LMBJ run on ordered Si0.5Ge0.5O2 in #82, sheared by +5.4% between the [100] and [001] axes finished: conduction-band effective mass = 0.74 m_e
r²SCAN+rVV10 run on W2CrSe4Te2 in P3m1 finished: conduction-band effective mass = 1.69 m_e